Simulation summary

Task: estimate the r2SCAN result for the (130) surface of MgZn4Se5 [I-4].
Answer: surface energy 0.54 J/m2

Task: estimate the r2SCAN result for a (3 1 0) slab of intermetallic Ca3Hg2 [P4/mbm].
Answer: surface energy 0.65 J/m2

Task: estimate the r2SCAN result for a (1 1 2) slab of thorium nickel arsenide (ThNiAs2) [P4/nmm].
Answer: surface energy 1.08 J/m2

Q: What does r2SCAN give for the (221) surface of BaPdO3 [Pm-3m]?
A: The surface energy is 0.93 J/m2.

Q: What does r2SCAN give for a (1 0 5) slab of lanthanum platinum germanide (LaPtGe2) [Immm]?
A: The surface energy is 0.93 J/m2.

Task: estimate the r2SCAN result for a (1 0 0) slab of cobalt gallium boride (Co21Ga2B6) [Fm-3m].
Answer: surface energy 2.38 J/m2

Task: estimate the r2SCAN+U result for the (0001) surface of NiGeTeO6 [P312] (remark: may be polar).
Answer: surface energy 2.06 J/m2

Q: What does r2SCAN give for a (0 1 1) slab of lithium barium aluminum fluoride (LiBaAlF6) [P21/c]?
A: The surface energy is 0.54 J/m2.

Task: estimate the r2SCAN+rVV10 result for the (313) surface of GaAl2N3 [Cm].
Answer: surface energy 2.53 J/m2

Task: estimate the r2SCAN result for a (10-11) slab of AlB2-type vanadium diboride [P6/mmm].
Answer: surface energy 2.15 J/m2

Q: What does r2SCAN give for a (1 2 1) slab of yttrium copper silicide (Y3Cu4Si4) [Immm]?
A: The surface energy is 1.39 J/m2.

Q: What does r2SCAN give for a (1 0 1) slab of FeB2 (iron diboride) [Pnma] (treated as non-magnetic)?
A: The surface energy is 2.90 J/m2.

Q: What does r2SCAN give for the (100) surface of ScHf6N8 [Fm-3m]?
A: The surface energy is 1.61 J/m2.

Q: What does r2SCAN give for a (3 1 0) slab of pretulite (scandium(III) phosphate)?
A: The surface energy is 0.92 J/m2.

Q: What does r2SCAN give for a (1 0 0) slab of pyrite-type magnesium dioxide?
A: The surface energy is 1.04 J/m2.

Task: estimate the r2SCAN result for a (0 0 1) slab of intermetallic LiCu4 [I4/m].
Answer: surface energy 1.36 J/m2

Task: estimate the r2SCAN result for a (1 1 1) slab of pyrochlore bismuth platinate (remark: may be polar).
Answer: surface energy 1.16 J/m2

Q: What does r2SCAN give for the (201) surface of TiW4 [C2/m]?
A: The surface energy is 3.48 J/m2.

Task: estimate the r2SCAN result for the (11-1) surface of TiNb2C2 [C2/c].
Answer: surface energy 2.32 J/m2

Q: What does r2SCAN+rVV10 give for a (1 2 0) slab of In5P3S3 [Pmm2]?
A: The surface energy is 0.83 J/m2.

Q: What does r2SCAN give for a (1 0 2) slab of intermetallic SrAu2Al2 [I4/mmm]?
A: The surface energy is 1.04 J/m2.

Q: What does r2SCAN give for the (112) surface of tetragonal SiS2 [I-42d]?
A: The surface energy is 0.66 J/m2.

Q: What does r2SCAN give for a (1 1 0) slab of Cd2Ge2As3N [C2]?
A: The surface energy is 0.69 J/m2.

Q: What does r2SCAN give for a (0 1 2) slab of barium zinc sulfide (BaZnS2) [Pnma]?
A: The surface energy is 0.51 J/m2.